| crystal | symmetry | functional | result |
|---|---|---|---|
| Y2Ir3Si | P63/mmc | DFT (r2SCAN) | zz component of the Ir electric-field-gradient tensor in its principal axis system -23.5 ×10²¹ V/m²; (Vxx − Vyy)/Vzz at the Ir site 0.88; magnitude of CQ(Ir) 464 MHz; highest zero-field quadrupole resonance frequency of the Ir nuclei 260 MHz |
| Ba8RhCuAu2 | P2/m | DFT (r2SCAN) | zz component of the Au electric-field-gradient tensor in its principal axis system 6.78 ×10²¹ V/m²; (Vxx − Vyy)/Vzz at the Au site 0.40; magnitude of CQ(Au) 89.7 MHz; highest zero-field quadrupole resonance frequency of the Au nuclei 46.0 MHz |
| Mn2IrTe6 | P-31m | r2SCAN+rVV10 | zz component of the Ir electric-field-gradient tensor in its principal axis system 3.69 ×10²¹ V/m²; (Vxx − Vyy)/Vzz at the Ir site 0.00 |
| La2IrPd3Ge4 | P4mm | DFT (r2SCAN) | zz component of the Ir electric-field-gradient tensor in its principal axis system 1.30 ×10²¹ V/m²; (Vxx − Vyy)/Vzz at the Ir site 0.00; magnitude of CQ(Ir) 25.6 MHz; highest zero-field quadrupole resonance frequency of the Ir nuclei 12.8 MHz |